Calculated properties

4H-SiC (P63mc), P on Si's site next to interstitial H, 4H polytype, charge +1, spin 1/2, on the hexagonal site of Si, about C3v symmetry, nucleus: C with 4 Si at 1.86 to 1.89 Å, 4.36 Å from the atom with the most spin, mean of 3 alike
functional: HSE06
remark: this charge is never the stable one
¹³C Fermi contact term a: 16.3 MHz
axial component b of the carbon-13 hyperfine tensor (A∥ = a + 2b): 2.15 MHz
atomic spin population (Voronoi partitioning): 0.021 electrons
local s-channel spin population (PAW-sphere projection): 0.003 electrons
spin-up minus spin-down p occupation in the atom's PAW sphere: 0.011 electrons